HISS run on monoclinic hafnium(IV) oxide (P21/c, no. 14), Ba-F pair (Ba_{Hf}–F_{O}), 3-fold Hf-coordinated O site, mean distance 2.08 Å, total magnetic moment 1 μB for q = -2 and 0 μB for q = -3 (remark: it has rearranged away from the named sites; one charge is never the lowest (negative U); such values missed their lab check) finished: reorganization energy in charge state -2, from the optimized geometry of charge state -3 = 0.95 eV, mean number of phonons emitted (Huang–Rhys factor) on relaxing in charge state -2 from the charge -3 geometry = 26, 1D effective phonon energy ħΩ, charge -2, -2/-3 CCD = 30 meV, reorganization energy in charge state -3, from the optimized geometry of charge state -2 = 0.85 eV, mean number of phonons emitted (Huang–Rhys factor) on relaxing in charge state -3 from the charge -2 geometry = 22, 1D effective phonon energy ħΩ, charge -3, -2/-3 CCD = 30 meV
DFT-r2SCAN run on 4H-carborundum, B-vacancy pair (B_{C}–V_{C}), both defects at cubic (k) sites of the C sublattice, net magnetic moment 0 μB when the charge is +1 and 1 μB when it is 0 (remark: such values missed their lab check) finished: reorganization energy in charge state +1, from the optimized geometry of charge state 0 = 0.58 eV, mean number of phonons emitted (Huang–Rhys factor) on relaxing in charge state +1 from the charge 0 geometry = 13, 1D effective phonon energy ħΩ, charge +1, +1/0 CCD = 39 meV, reorganization energy in charge state 0, from the optimized geometry of charge state +1 = 0.54 eV, mean number of phonons emitted (Huang–Rhys factor) on relaxing in charge state 0 from the charge +1 geometry = 13, 1D effective phonon energy ħΩ, charge 0, +1/0 CCD = 38 meV
DD-r²SCAN run on wurtzite AlN (P63mc), Si on Al's site next to a vacancy of N, net spin 0 μB at charge +2 and 1 μB at charge +1 (remark: the pair isn't bound at some charges; such values missed their lab check) finished: reorganization energy in charge state +2, from the optimized geometry of charge state +1 = 0.93 eV, mean number of phonons emitted (Huang–Rhys factor) on relaxing in charge state +2 from the charge +1 geometry = 22, 1D effective phonon energy ħΩ, charge +2, +2/+1 CCD = 36 meV, reorganization energy in charge state +1, from the optimized geometry of charge state +2 = 0.99 eV, mean number of phonons emitted (Huang–Rhys factor) on relaxing in charge state +1 from the charge +2 geometry = 21, 1D effective phonon energy ħΩ, charge +1, +2/+1 CCD = 41 meV
DFT-r2SCAN run on α-quartz SiO2 (P3221), C on Si's site next to a vacancy of O, net spin 0 μB at charge 0 and 1 μB at charge -1, in a metastable form at charge -1 (remark: such values missed their lab check) finished: reorganization energy in charge state 0, from the optimized geometry of charge state -1 = 2.10 eV
DFT-r2SCAN run on ZB indium monophosphide, Ge-on-P substitution, M_tot = 1 μ_B at q = 0, M_tot = 0 μ_B at q = -1 (remark: from an extrapolated curve; such values missed their lab check) finished: reorganization energy in charge state 0, from the optimized geometry of charge state -1 = 0.07 eV, mean number of phonons emitted (Huang–Rhys factor) on relaxing in charge state 0 from the charge -1 geometry = 4.3
DD-r²SCAN run on α-gallium mononitride, F-Mn pair (F_{N}–Mn_{Ga}), M_tot = 4 μ_B at q = 0, M_tot = 5 μ_B at q = -1 (remark: one charge is never the lowest (negative U); may be a broken-symmetry spin state; it has rearranged away from the named sites; from an extrapolated curve; such values missed their lab check) finished: reorganization energy in charge state -1, from the optimized geometry of charge state 0 = 0.99 eV, mean number of phonons emitted (Huang–Rhys factor) on relaxing in charge state -1 from the charge 0 geometry = 41
DFT-HSE06 run on C-type yttrium sesquioxide, Sc-on-Y substitution, 6-fold O-coordinated Y site, mean distance 2.28 Å, total magnetic moment 0 μB for q = 0 and 1 μB for q = -1 (remark: such values missed their lab check) finished: reorganization energy in charge state 0, from the optimized geometry of charge state -1 = 1.35 eV, mean number of phonons emitted (Huang–Rhys factor) on relaxing in charge state 0 from the charge -1 geometry = 36, 1D effective phonon energy ħΩ, charge 0, 0/-1 CCD = 33 meV, 1D effective phonon energy ħΩ, charge -1, 0/-1 CCD = 33 meV
DFT-r2SCAN run on β-trisilicon tetranitride (P63/m, no. 176), Al-C pair (Al_{Si}–C_{Si}), M_tot = 0 μ_B at q = -1, M_tot = 1 μ_B at q = -2 (remark: the pair isn't bound at some charges; such values missed their lab check) finished: reorganization energy in charge state -1, from the optimized geometry of charge state -2 = 1.13 eV, mean number of phonons emitted (Huang–Rhys factor) on relaxing in charge state -1 from the charge -2 geometry = 17, 1D effective phonon energy ħΩ, charge -1, -1/-2 CCD = 60 meV, 1D effective phonon energy ħΩ, charge -2, -1/-2 CCD = 40 meV, FWHM at 0 K of the luminescence from hole capture by a centre of charge -2 = 0.45 eV